Calculated properties

| compound | space group | measured | theory | result |
|---|---|---|---|---|
| SrTeO3 | P21/m | SrTeO3 (phase not stated): density 4.82 g/cm³ | DFT-r2SCAN | density 5.28 g/cm^3; ΔE vs. competing phases 32 meV per atom; energy of cohesion 4.59 eV atom⁻¹ |
| O3-NaVO₂ | - | - | DFT-r2SCAN | density 4.27 g/cm^3; ΔE vs. competing phases -47 meV per atom |
| MgZn₃S₄ | No. 215 | - | DFT-r2SCAN | density 3.56 g/cm^3; ΔE vs. competing phases 19 meV per atom; energy of cohesion 3.38 eV atom⁻¹ |
| Pd₄InSi | No. 62 | - | DFT-r2SCAN | density 10.04 g/cm^3; ΔE vs. competing phases 13 meV per atom; energy of cohesion 4.53 eV atom⁻¹; electronic DOS g(E_F) 0.31 per eV per atom |
| GaAlAsP | No. 160 | - | DFT-r2SCAN | density 3.90 g/cm^3; ΔE vs. competing phases 32 meV per atom; energy of cohesion 3.74 eV atom⁻¹ |
| Ti₃Ta₂C₅ | No. 12 | - | DFT-r2SCAN | density 8.90 g/cm^3; energy of cohesion 7.73 eV atom⁻¹; electronic DOS g(E_F) 0.257 per eV per atom |
| Na4VO4 | P-1 | - | DFT-r2SCAN | density 2.81 g/cm^3; ΔE vs. competing phases 11 meV per atom; energy of cohesion 4.33 eV atom⁻¹ |
| CuAl₂Cr₃S₈ | No. 160 | - | DFT-r2SCAN | density 3.59 g/cm^3; ΔE vs. competing phases -4 meV per atom; energy of cohesion 4.32 eV atom⁻¹ |